Calculated properties

formula & symmetry & case & method & remark & oxygen-17 hyperfine interaction tensor eigenvalue closest to zero [MHz] & principal component of A(¹⁷O) with the second-largest magnitude [MHz] & ¹⁷O A-tensor eigenvalue of largest magnitude [MHz] & core-polarization contribution to the ¹⁷O isotropic hyperfine coupling constant [MHz] \\
\hline
α-quartz SiO2 & #154 & Mg–N complex (Mg_Si–N_O), charge 0, spin 1/2, about C1 symmetry, nucleus: O with 1 N at 1.34 Å and 1 Si at 1.71 Å, 1.34 Å from the atom with the most spin & HSE06 & - & 8.41 & 10.4 & -105 & 30.1 \\
m-HfO2 & - & C-for-O substitution (C_O), charge +1, spin 1/2, on the O site with 3 Hf at a mean 2.08 Å, about C1 symmetry, nucleus: O with 4 Hf at 2.12 to 2.24 Å, 2.68 Å from the atom with the most spin & HSE06 & - & -3.64 & -3.79 & -9.78 & 1.35 \\
zircon-type HfSiO4 & - & Al-for-Si substitution (Al_Si), charge +1, spin 1, about C2 symmetry, nucleus: O with 1 Si at 1.63 Å and 2 Hf at 2.11 to 2.32 Å, 2.75 Å from the atom with the most spin, mean of 2 alike & HSE06 & a lower, rearranged state exists & 0.40 & 0.64 & -9.16 & 2.62 \\
monoclinic Ga2O3 & - & Cu-for-Ga substitution (Cu_Ga), charge -1, spin 1/2, on the Ga site with 6 O at a mean 2.00 Å, about C1 symmetry, nucleus: O with 2 Ga at 1.80 to 1.89 Å and 1 Cu at 2.05 Å, 2.05 Å from the atom with the most spin & HSE06 & - & -11.6 & -11.7 & -29.9 & 4.24 \\
bixbyite In2O3 & - & Sc-for-In substitution (Sc_In), charge +1, spin 1/2, on the In site with 6 O at a mean 2.19 Å, about C1 symmetry, nucleus: O with 4 In at 2.12 to 2.30 Å, 2.74 Å from the atom with the most spin & HSE06 & - & 5.98 & 6.31 & -43.3 & 14.3 \\
InGaZnO4 & #10 & Sn–O complex (Sn_Ga–O_i), Ga and Zn ordered in rows, charge 0, spin 1/2, about C1 symmetry, nucleus: O with 1 Ga at 1.96 Å and 3 In at 2.14 to 2.32 Å, 2.38 Å from the atom with the most spin & HSE06 & this charge is never the stable one & -15.3 & -15.3 & -62.5 & 13.2 \\
ZnO & - & Li–vacancy complex (Li_Zn–v_Zn), charge -2, spin 1/2, about C1 symmetry, nucleus: O with 2 Zn at 1.97 Å and 1 Li at 1.98 Å, with the most spin & HSE06 & - & 79.1 & 81.1 & -318 & 114 \\
HfZrO4 & #7 & vacancy–vacancy complex (v_O–v_Zr), polar orthorhombic phase, Hf and Zr in alternate (001) planes, charge -3, spin 1/2, on the O site with 1 Hf and 2 Zr at a mean 2.11 Å, about C1 symmetry, nucleus: O with 2 Zr at 2.09 to 2.27 Å and 2 Hf at 2.12 to 2.25 Å, 2.09 Å from the atom with the most spin & HSE06 & - & -13.2 & -13.3 & -19.4 & 1.25 \\
monoclinic ZrO2 & #14 & As-for-Zr substitution (As_Zr), charge -2, spin 1/2, about C1 symmetry, nucleus: O with 3 Zr at 2.06 to 2.16 Å, 2.97 Å from the atom with the most spin & HSE06 & this charge is never the stable one & -10.7 & -10.8 & -16.1 & 1.10 \\
alpha-Al2O3 & - & H–O complex (H_i–O_i), charge 0, spin 1/2, about C1 symmetry, nucleus: O with 4 Al at 1.84 to 2.00 Å, 2.18 Å from the atom with the most spin & HSE06 & this charge is never the stable one & -19.4 & -19.4 & -44.1 & 6.18 \\
alpha-quartz GeO2 & P3121 & F on O's site, charge 0, spin 1/2, about C1 symmetry, nucleus: O with 2 Ge at 1.73 to 1.74 Å, 4.14 Å from the atom with the most spin & HSE06 & this charge is never the stable one & -2.95 & -3.07 & -6.41 & 0.81 \\
rutile TiO2 & P42/mnm & interstitial H, charge 0, spin 1/2, about C1 symmetry, nucleus: O with 3 Ti at 1.88 to 2.02 Å, 2.02 Å from the atom with the most spin & HSE06 & - & 0.51 & 9.17 & 12.3 & -1.61 \\
MgO & - & native O interstitial (O_i), charge -1, spin 1/2, about D3d symmetry, nucleus: O with 6 Mg at 2.00 to 2.25 Å, 2.47 Å from the atom with the most spin, mean of 6 alike & HSE06 & this charge is never the stable one & -5.34 & -5.38 & -12.6 & 1.64 \\